Simulation summary

r²SCAN gives the Co3Si(30-31) surface (space group No. 194) a WF of 4.62 eV.
r²SCAN gives the Hf2TiN3(001) surface (space group No. 139) a WF of 2.15 eV.
r²SCAN predicts that the V2Cr2C3(31-1) surface (space group No. 12) has a WF of 4.38 eV.
r²SCAN gives the Fe3GaSn2(20-21) surface (space group No. 191) a WF of 4.37 eV.
r²SCAN predicts that the IrCu3(0001) surface (space group No. 166) has a WF of 4.60 eV.
r²SCAN gives the TiAl2Si(111) surface (space group No. 139) a WF of 4.20 eV.
r²SCAN gives the (110) surface of Sc4TiNi5 (space group P4/mmm) (no spin) a WF of 3.58 eV.
r²SCAN gives the Fe7Co4Ga(20-1) surface (space group No. 2) a WF of 4.86 eV.
r²SCAN gives the TiTa2C3(103) surface (space group No. 71) a WF of 3.55 eV.
r²SCAN gives the BaCu5As3(021) surface (space group No. 63) a WF of 4.61 eV.
r²SCAN gives the (100) surface of HfTa3Ga2 (space group Fmm2) a WF of 4.64 eV.
r²SCAN gives the Fe5Ga2Si(112) surface (space group No. 139) a WF of 4.29 eV.
r²SCAN predicts that the ordered Hf0.5Ti0.5Ru(212) surface (space group No. 123) has a WF of 3.57 eV.
r²SCAN predicts that the Fe2NiB(031) surface (space group No. 62) has a WF of 4.84 eV.
r²SCAN predicts that the Mn5Ge(102) surface (space group No. 2) has a WF of 4.29 eV.
r2SCAN+rVV10 predicts that the Rb6Au2Se(100) surface (space group No. 71) has a WF of 2.09 eV.